LiPbAs (No. 129) | PET-OMAD-S+D3(BJ) (machine-learned potential) | Voigt–Reuss–Hill shear modulus 23.22 GPa | Young's modulus (Voigt–Reuss–Hill average) 60.23 GPa | second-order elastic constant C11 81.82 GPa | second-order elastic constant C12 35.25 GPa | second-order elastic constant C13 32.73 GPa | second-order elastic constant C33 80.10 GPa
Sr2SiGeO6 (No. 4) | MACE-MPA-0 (machine-learned potential) | Voigt–Reuss–Hill shear modulus 28.55 GPa | Young's modulus (Voigt–Reuss–Hill average) 70.51 GPa | Poisson's ratio (Voigt–Reuss–Hill average) 0.235 | longitudinal sound velocity vl (polycrystalline) 4.535 km/s | transverse wave speed cT in a polycrystalline solid 2.670 km/s | ΘD (elastic) 353.9 K
SrCdC2N4 (No. 166), 1/1 SL | DFT-PBEsol | Voigt–Reuss–Hill shear modulus 17.63 GPa | Young's modulus (Voigt–Reuss–Hill average) 49.14 GPa | second-order elastic constant C11 90.88 GPa | second-order elastic constant C12 52.00 GPa | second-order elastic constant C13 63.43 GPa | second-order elastic constant C33 203.0 GPa
AgCu (R-3m) | EAM (force field) | Voigt–Reuss–Hill shear modulus 34.32 GPa | Young's modulus (Voigt–Reuss–Hill average) 93.59 GPa | second-order elastic constant C11 175.0 GPa | second-order elastic constant C12 88.95 GPa | second-order elastic constant C13 80.73 GPa | second-order elastic constant C33 179.3 GPa